PBEsol run on CrNiAs [P-62m] finished: bulk resistivity at room temperature = 91 μΩ-cm
r²SCAN + spin-orbit coupling run on orthorhombic Mg5ZnN4 [Pmmn, #59] finished: ni(900 K) = 1.1e+16 per cm³